First-principles data

1. C14H14F3NO3 (P-1, #2): r2SCAN with spin–orbit coupling energy separation of the spin-split valence bands 0.00 meV, spin-splitting parameter α of the valence band 0.00 eV Å, magnitude of the conduction-band spin splitting 0.00 meV, spin-splitting strength α in the conduction band 0.00 eV Å